1. hexagonal ordered PbS$_{0.25}$Se$_{0.75}$ (P$\bar{6}$m2): PBEsol+U calculated bandgap energy 1.1 eV